{"formula": "Re4YP2", "sg": "P42/mnm, No. 136", "xc": "DFT-r2SCAN", "remark": "with spin-orbit coupling", "energy above competing phases [meV/atom]": 49}
{"formula": "Ta3TiC2", "sg": "P21/c, No. 14", "xc": "DFT-r2SCAN", "remark": "with spin-orbit coupling", "energy above competing phases [meV/atom]": 32}
{"formula": "Nb9AuIn", "sg": "I4mm", "xc": "DFT-r2SCAN", "energy above competing phases [meV/atom]": 28, "states at Fermi level [per eV per atom]": 0.78}
{"formula": "BiInHf2O8", "sg": "P2", "xc": "DFT-r2SCAN", "energy above competing phases [meV/atom]": 39}
{"formula": "In3CdGeN5", "sg": "C2221, No. 20", "xc": "DFT-r2SCAN", "energy above competing phases [meV/atom]": 26}
{"formula": "Th6HgTe5", "sg": "P4/mmm, No. 123", "xc": "r2SCAN+rVV10", "energy above competing phases [meV/atom]": 76, "cohesive energy [eV/atom]": 5.32, "states at Fermi level [per eV per atom]": 1.01}